Computed values

F3FeIn (space group Pm-3m), chromium-for-iron substitution, substituted fraction x = 1/7
functional: DFT-PBEsol
electronic density of states near the Fermi level (within about 0.4 eV): 0.636 states/eV per atom
spin polarization P close to the Fermi level: -81.29 %
total magnetic moment per cell: 26.05 Bohr magnetons
highest spin moment of any atom: 3.386 Bohr magnetons

Ba6NO3F2 (space group C2/m), neutral O vacancy (site 1 of 2), 36-atom cell
functional: r2SCAN+D4
electronic density of states near the Fermi level (within about 0.4 eV): 0.259 states/eV per atom

ordered AlP0.5As0.5 (space group R-3m)
functional: DFT-PBEsol
electronic density of states near the Fermi level (within about 0.4 eV): 0.317 states/eV per atom
Hill shear modulus: 50.52 GPa
VRH Young's modulus: 129.3 GPa
elastic stiffness constant C11: 163.4 GPa
elastic stiffness constant C12: 61.63 GPa
elastic stiffness constant C13: 71.15 GPa

LiNi2Si (space group Fm-3m)
functional: DFT (r2SCAN)
electronic density of states near the Fermi level (within about 0.4 eV): 0.538 states/eV per atom

C8La (space group P6/mmm)
functional: DFT-PBEsol
electronic density of states near the Fermi level (within about 0.4 eV): 0.193 states/eV per atom
Hill shear modulus: 104.1 GPa
VRH Young's modulus: 263.1 GPa
elastic stiffness constant C11: 706.8 GPa
elastic stiffness constant C12: 114.5 GPa
elastic stiffness constant C13: 29.66 GPa

C8HfTa3V4 (space group Pm), neutral hafnium-on-tantalum antisite (site 1 of 3), periodic cell with 32 atoms
functional: DFT (r2SCAN)
electronic density of states near the Fermi level (within about 0.4 eV): 0.400 states/eV per atom

IrNiCu2Al4 (space group Cmm2)
functional: HISS
electronic density of states near the Fermi level (within about 0.4 eV): 0.213 states/eV per atom

Al2Si2Sr3 (space group C2/m), cadmium-for-aluminum substitution, substituted fraction x = 1/10
functional: DFT-PBEsol
electronic density of states near the Fermi level (within about 0.4 eV): 0.368 states/eV per atom

HfIr2W2Zr (space group Imm2)
functional: DFT (LDA)
electronic density of states near the Fermi level (within about 0.4 eV): 0.862 states/eV per atom

AgAl7Ca2 (space group P4mm), magnesium-for-silver substitution, substituted fraction x = 1/4
functional: hybrid DFT (HSE06)
electronic density of states near the Fermi level (within about 0.4 eV): 0.204 states/eV per atom

MnPt9Sn2 (space group P4/mmm), neutral missing platinum atom (site 1 of 4), periodic cell with 24 atoms
functional: DFT-PBEsol
electronic density of states near the Fermi level (within about 0.4 eV): 0.695 states/eV per atom
spin polarization P close to the Fermi level: 28.21 %
total magnetic moment per cell: 8.351 Bohr magnetons
highest spin moment of any atom: 3.788 Bohr magnetons

B2Co9Ge4 (space group I-42m)
functional: DFT (r2SCAN)
electronic density of states near the Fermi level (within about 0.4 eV): 0.590 states/eV per atom
spin polarization P close to the Fermi level: -30.14 %
highest spin moment of any atom: 0.951 Bohr magnetons

Mn2CoBi3S6 (space group C2/m)
functional: DFT (r2SCAN)
electronic density of states near the Fermi level (within about 0.4 eV): 0.391 states/eV per atom
spin polarization P close to the Fermi level: 61.20 %
highest spin moment of any atom: 3.855 Bohr magnetons

CaIrYZn (space group C2)
functional: DFT-PBEsol
electronic density of states near the Fermi level (within about 0.4 eV): 0.627 states/eV per atom

Cu2In2PdPtZr2 (space group P-4m2), neutral indium-on-palladium antisite, periodic cell with 32 atoms
functional: TM
electronic density of states near the Fermi level (within about 0.4 eV): 0.316 states/eV per atom

As6Sc5Ti (space group C2/m), neutral missing scandium atom (site 2 of 3), periodic cell with 36 atoms
functional: r2SCAN+SOC
electronic density of states near the Fermi level (within about 0.4 eV): 0.217 states/eV per atom

Au4Ba2MgSi3 (space group P-4m2)
functional: HISS
electronic density of states near the Fermi level (within about 0.4 eV): 0.319 states/eV per atom

BiLa7N2Sb2 (space group I4/mmm), fluorine-for-nitrogen substitution, doped with 10% fluorine
functional: DFT (r2SCAN)
electronic density of states near the Fermi level (within about 0.4 eV): 0.788 states/eV per atom

GaN2Ti4 (space group Cmcm), cadmium-for-gallium substitution, substituted fraction x = 1/6
functional: optB88-vdW
electronic density of states near the Fermi level (within about 0.4 eV): 0.482 states/eV per atom

enargite-type Cu3S4Sb, arsenic-for-sulfur substitution (site 2 of 3), substituted fraction x = 1/16
functional: DFT-PBEsol
electronic density of states near the Fermi level (within about 0.4 eV): 0.371 states/eV per atom

MoNb2V (space group F-43m), neutral molybdenum-on-niobium antisite (next to 4 Mo and 4 Nb), periodic cell with 32 atoms
functional: vdW-DF-C09
electronic density of states near the Fermi level (within about 0.4 eV): 1.183 states/eV per atom

MgPd4Si3Sr2 (space group P-4m2)
functional: DFT (r2SCAN)
electronic density of states near the Fermi level (within about 0.4 eV): 0.490 states/eV per atom

CrMo3Nb4 (space group P4/mmm)
functional: revTPSS
electronic density of states near the Fermi level (within about 0.4 eV): 0.805 states/eV per atom

TaMoSe4 (space group Cm)
functional: rev-vdW-DF2
electronic density of states near the Fermi level (within about 0.4 eV): 0.312 states/eV per atom

AgAl8Ni6Pt (space group Cmmm), neutral missing nickel atom (site 1 of 3), periodic cell with 32 atoms
functional: DFT (r2SCAN)
electronic density of states near the Fermi level (within about 0.4 eV): 0.367 states/eV per atom

Hf2Ge (space group I4/mcm)
functional: MS1
electronic density of states near the Fermi level (within about 0.4 eV): 0.413 states/eV per atom

CuNb4Si (space group P4/mcc)
functional: DFT (r2SCAN)
electronic density of states near the Fermi level (within about 0.4 eV): 0.832 states/eV per atom

Al4W (space group Cm)
functional: hybrid DFT (HSE06)
electronic density of states near the Fermi level (within about 0.4 eV): 0.252 states/eV per atom

CoMn2O6, iron-for-manganese substitution in a sheet, doped with 16.7% iron
functional: DFT (r2SCAN)
remark: not the ground state
electronic density of states near the Fermi level (within about 0.4 eV): 0.179 states/eV per atom
spin polarization P close to the Fermi level: -85.97 %
total magnetic moment per cell: 20 Bohr magnetons
highest spin moment of any atom: 2.683 Bohr magnetons

S3TiV (space group P2_1/m)
functional: DFT (r2SCAN)
electronic density of states near the Fermi level (within about 0.4 eV): 0.637 states/eV per atom

Cr3Hf (space group C2/m)
functional: r2SCAN+SOC
electronic density of states near the Fermi level (within about 0.4 eV): 0.734 states/eV per atom

Ti3FeCo2 (space group P4/mmm)
functional: DFT-PBEsol
electronic density of states near the Fermi level (within about 0.4 eV): 0.969 states/eV per atom
spin polarization P close to the Fermi level: 16.61 %
highest spin moment of any atom: 0.730 Bohr magnetons